First-principles data

Ag3Sn (#139), neutral Ag vacancy (site 2 of 2), Ag-rich case, periodic cell with 32 atoms
functional: hybrid DFT (HSE06)
remark: doubtful: it includes the strain energy of another functional's geometry
defect formation energy: 0.4 eV

AuBaMg2, (001)-oriented film, with a thickness of about 13 Å, orientation given in the ordered crystal's own axes
functional: SG4
N(E) within ~0.2 eV of EF: 0.567 states/eV per atom

N6Sr (#70), substitutional O on the N site (3-fold site), 1 of 36 replaced
functional: MACE-MPA-0 (machine-learned potential)
substitution energy E_sub: -1.1 eV

AuCu7 (#225), neutral Au-on-Cu antisite (next to 12 Cu), supercell of 32 atoms
functional: r2SCAN+SOC
remark: doubtful
N(E) within ~0.4 eV of EF: 0.296 states/eV per atom

LiW15 (#65), intermediate pair
functional: DFT (r2SCAN)
shortest Li···Li pair distance d_min: 4.462 angstrom

Ba3Mg4La (P4/mmm), (110) surface, 5.9 Å film
functional: DFT (r2SCAN)
mean nearest-neighbour (NN) spacing: 3.385 angstrom
separation of the film's two opposite outermost atomic planes: 4.854 angstrom
smallest interatomic separation: 3.192 angstrom

Ta4Pt (P-1)
functional: DFT-PBEsol
calculated band gap: 0.0 eV

Mo2S3Te (C2/m), sheet, 3 layers
functional: r2SCAN+D3(BJ)-ATM
energy of cleavage: 0.3 J m⁻²